When an In atom (bonded to 5 O at 2.08 to 2.17 Å) in amorphous In-Ga-O with In:Ga = 3:1 (melt-quench model no. 4, without defects) is calculated with HSE06 on r2SCAN geometries (remark: such values missed their lab check, which had only other elements; a learned potential made the glass), the quadrupole coupling C_Q of ¹¹⁵In is 200 MHz.

We ran r2SCAN+rVV10 on B on Te's site in ZnTe (space group F-43m) (remark: the spin is unsure) and found that its unpaired electrons (charge -2) is 1, its unpaired electrons (charge -3) is 0.0 and its local moment on the B atom (charge -2, in its PAW sphere) is 0.21 μB.

We ran HSE06 on r2SCAN geometries on a Ga atom (bonded to 4 O; 2.89 Å from the defect) at an O vacancy holding one H (charge +1; as H on metal; the missing O was bonded to 1 In and 2 Ga; nearest metals Ga at 1.8 Å, In at 2.2 Å, Ga at 2.9 Å, Ga at 3.4 Å and Ga at 3.6 Å) in amorphous In-Ga-Zn oxide (In:Ga:Zn = 2:3:1) (remark: such values missed their lab check; a learned potential made the glass; includes a lasting rearrangement of the glass) and found that its quadrupole coupling C_Q of ⁷¹Ga is -14.7 MHz.

We ran DFT-r2SCAN on zinc-blende InAs (space group F-43m) (remark: the host's gap nearly or wholly closes in this functional) and found that its stretching force constant between As and In (the 4 nearest In) is 5.2 eV/Å².

We ran DFT-r2SCAN on an extra Bi atom in amorphous SiO2 (charge -1, Fermi level at mid-gap, mean over cells' lowest sites) (remark: not checked against measurements; a learned potential made the glass) and found that its solution energy (against bulk Bi) is 4.56 eV and its solution energy (against a free Bi atom) is 2.28 eV.

We ran ωB97M-V//ωB97X-D3(BJ) on Cl⁺ elimination from GaFCl⁺ in vacuum to yield GaF (remark: not checked against measurements) and found that its dissociation energy at 0 K is 6.15 eV.

When ion-pair production in the gas phase (e + ZrCl3(NH2) → ZrCl3⁺ + NH2⁻ + e) is calculated with r2SCAN-D4//ωB97X-D3(BJ) (remark: not checked against measurements), the thermochemical threshold energy at 0 K is 11.36 eV.

We ran DFT-HSE06 on nitrogen in an interstitial position (N_i) in monoclinic O2Zr (most stable geometry for each charge state) (remark: the supercell may bias an open shell's anisotropy; not checked against measurements) and found that its transition level above the valence band top at a hydrostatic volume change of -1.5% (+2/+1) is 2.071 eV, its transition level above the valence band top at a hydrostatic volume change of +1.5% (+2/+1) is 2.175 eV, its transition level above the valence band top at -2% biaxial strain in the (001) plane (+2/+1) is 2.141 eV, its transition level above the valence band top at +2% biaxial strain in the (001) plane (+2/+1) is 2.172 eV, its transition level above the valence band top at -1% strain under uniaxial stress along [100] (+2/+1) is 2.112 eV and its transition level above the valence band top at +1% strain under uniaxial stress along [100] (+2/+1) is 2.117 eV.

We ran B2GP-PLYP-D3(BJ)//ωB97X-D3(BJ) on gaseous NSi2H6 (name: disilylaminyl radical) and found that its adiabatic electron affinity is 2.94 eV.

When the gas-phase dissociative ionization e⁻ + AlH3(NHMe2) → AlH3⁺ + HNMe2 + 2 e⁻ is calculated with ωB97M-V//ωB97X-D3(BJ) (remark: not checked against measurements), the thermochemical threshold energy at 0 K is 11.71 eV.

We ran HSE06 on r2SCAN geometries on an O atom (bonded to 2 In, 1 Ga and 1 Zn; to 1 In, 1 Ga and 1 Zn without the defect; 2.65 Å from the defect) at an O vacancy holding one H (charge -1; as H on metal; the missing O was bonded to 1 In, 1 Ga and 2 Zn; nearest metals Ga at 1.2 Å, Ga at 1.7 Å, Ga at 2.8 Å, Zn at 3.0 Å and In at 3.3 Å) in amorphous InGaZnO4 generated with a cooling rate of 3 K/ps (remark: such values missed their lab check; a learned potential made the glass; it may ionize in a larger cell; metals trap two of the electrons, and in HSE06 such forms are almost never as stable as charge +1) and found that its quadrupole coupling C_Q of ¹⁷O is -3.08 MHz.

When an aluminum monovacancy (VAl) in tetragonal Al3Os2 (space group I4/mmm) (Al (2a) site) is calculated with PBEsol + defect scattering theory (remark: not checked against measurements; spin-orbit coupling would change it), the residual resistivity in the dilute limit (averaged over directions) is 32.5 μΩ cm per at.%.

When aluminum on the ruthenium sublattice at the asymmetric Σ75 boundary between (3 -4 0) and (2 -11 10) grains of CsCl-type RuAl misoriented by 52.2° (energetically preferred among the arrangements tried, N_antisite/A = 1.5 nm⁻²) is calculated with PBEsol + Landauer transport (remark: the same calculation in r2SCAN missed its lab check on pure metals' clean boundaries; includes any change in the boundary's own structure), the specific resistance added to the clean boundary's is 0.17 fΩ m².

When fluorite-type CoSi2 (space group Fm-3m) is calculated with r2SCAN + Boltzmann transport (remark: this method missed its lab check), the electron mean free path at 295 K, as ρλ over the phonon-limited resistivity is 10.7 nm and the current-weighted electron mean free path at 295 K is 11.3 nm.

We ran r2SCAN+SOC on orthorhombic B6Os8Y3 (space group Fmmm) (crystal structure from r²SCAN, cell edges a, b, c in order of increasing length) and found that its ballistic conductance per area (across the (001) plane) is 0.341 ×10¹⁵ S/m², its ballistic conductance per area (across the (100) plane) is 0.370 ×10¹⁵ S/m², its ballistic conductance per area (across the (010) plane) is 0.285 ×10¹⁵ S/m², its ballistic conductance per area (across the (110) plane) is 0.361 ×10¹⁵ S/m², its ballistic conductance per area (across the (101) plane) is 0.372 ×10¹⁵ S/m² and its ballistic conductance per area (across the (011) plane) is 0.319 ×10¹⁵ S/m².

We ran DFT (LDA) on 4H hexagonal SrSnO3 (stress-free) (remark: not checked against measurements; the 4H hexagonal cell's phonons weren't tested) and found that its energy relative to the perovskite phase is 530.7 meV per formula unit.

When the removal of one surface atom as SiBr4(g) on H-capped Si(100)-(2×1) dimer surface, one H per dimer atom, after Br substitution of 3.4 H per square nanometre (1.18 nm² supercell) is calculated with rev-vdW-DF2//r2SCAN+rVV10 (remark: not checked against measurements; an upper bound), the removal energy (at the easiest site found, with any ligands taken from the surface) is 6.72 eV.

When polar orthorhombic Hf0.5Zr0.5O2 (space group Pca2_1) with 12.5% of the cations replaced by Gd and 12.5% by Nb (relaxed lattice parameters and positions (zero stress), one Hf12Zr12Gd4Nb4O64 SQS, no configurational averaging) is calculated with DFT (LDA) (remark: not checked against measurements; uncertain, as one strain is very soft), the Hill bulk modulus is 211 GPa and the Hill shear modulus is 104 GPa.

When the elementary step cyclo[C(CHCH3)CHCHCHCH]* + O* -> cyclo[C(CHCH2)CHCHCHCH]* + OH* on the Rh(211) surface is calculated with harmonic transition-state theory on optB88-vdW//rev-vdW-DF2 (remark: the same calculation in rev-vdW-DF2 missed its lab check on barriers), the log10 of the forward rate constant in s⁻¹ (200 °C, per site at unit coverages) is 0.5, the log10 of the forward rate constant in s⁻¹ (300 °C, per site at unit coverages) is 2.5, the log10 of the forward rate constant in s⁻¹ (400 °C, per site at unit coverages) is 4.0 and the log10 of the backward rate constant in s⁻¹ (300 °C, per site at unit coverages) is -1.0.

When an isolated neutral Rh–In atom pair (for the lowest-energy unrestricted determinant found) is calculated with scalar-relativistic LDA (remark: unlike r2SCAN's), the net number of unpaired spins (0.4 Å apart) is 2, the net number of unpaired spins (0.45 Å apart) is 2, the net number of unpaired spins (1.2 Å apart) is 0.00 and the net number of unpaired spins (2.2 Å apart) is 0.00.

We ran HISS on N-doped amorphous Ga-Zn-O (one N_O, Ga:Zn = 1:2) (O site originally coordinated by Ga (1.87 Å) and three Zn (1.99, 2.20 and 2.21 Å)) (remark: a learned potential made the glass; not checked against measurements, and a related check on crystals missed; one site in one model) and found that its transition level below conduction band (+1/-1) is 1.77 eV and its transition level above valence band (+1/-1) is 1.69 eV.

When carbon in an interstitial position (C_i) in w-AlN (net charge +2 e) is calculated with DFT-r2SCAN, the distance from C to N (the nearest N) is 1.18 Å, the stretching force constant between C and N (the nearest N) is 103.4 eV/Å², the distance from C to Al (the nearest Al) is 1.90 Å, the stretching force constant between C and Al (the nearest Al) is 14.6 eV/Å², the distance from C to Al (the 2nd to 3rd nearest Al) is 2.45 Å and the stretching force constant between C and Al (the 2nd to 3rd nearest Al) is 2.8 eV/Å².

When P-doped 2H-WS2 (P63/mmc) with 1% of S sites substituted (3.7×10²⁰ cm⁻³) (periodically doped bulk layered solid, neutral dopants, cell held at the pristine r2SCAN+rVV10 size and shape, no spin-orbit interaction) is calculated with r2SCAN on r2SCAN+rVV10 geometries (remark: the same calculation in HSE06 missed its lab check), the optical effective mass of the holes is 0.742 m_e and the unscreened plasma energy is 0.827 eV.

We ran r2SCAN-D4//ωB97X-D3(BJ) on the gas-phase dissociative electron attachment e⁻ + c-C4H7F → C4H7⁻ (SMILES [CH]1CCC1) + F (parent molecule: fluorocyclobutane) (remark: not checked against measurements) and found that its thermochemical threshold energy at 0 K is 5.05 eV.